DFT results

GGA-PBEsol gives MAX-phase Ti₂CGe (+0.75% uniaxial deformation along [0001]) a phonon-limited resistivity at 300 K of 16 μΩ cm. In the lab, unstrained Ti2CGe (211 MAX phase, P63/mmc) shows a resistivity of 30 μΩ cm (300 K).
PET-OMAD-S (machine-learned potential) gives zinc-blende CdSe [F-43m] a Poisson's ratio (Hill average) of 0.369, a longitudinal speed of sound in a polycrystal of 3.544 km/s, a transverse speed of sound in a polycrystal of 1.617 km/s and an elastic Debye temperature of 178.3 K. When CdSe (P63mc) is measured, the Poisson's ratio is 0.37, the longitudinal speed of sound is 3.63 km/s, the transverse speed of sound is 1.54 km/s (300 K) and the Debye temperature is 181 K.
GGA-PBEsol gives TiMoN [I41md] an elastic constant C33 of 170.6 GPa, an elastic constant C44 of 91.37 GPa, a Drude plasma energy (mean over directions) of 3.157 eV, a Drude plasma energy (in the basal plane) of 3.503 eV, a Drude plasma energy (along c) of 2.314 eV and a resistivity times mean free path, ρλ (mean over directions) of 12.80 10⁻¹⁶ Ω m².
GGA-PBEsol predicts that Ti₂AlN MAX phase has a resistivity from phonons at 300 K (in the basal plane) of 16.47 μΩ cm, a resistivity from phonons at 300 K (along c) of 22.40 μΩ cm, an electron-phonon coupling constant λ of 0.266 and an electrons' mean free path at 300 K of 8.706 nm. In the lab, Ti2AlN (P63/mmc) shows a resistivity of 25 μΩ cm (MAX phase, 300 K, residual resistivity ratio 8.5) and a resistivity of 25 μΩ cm (ceramic).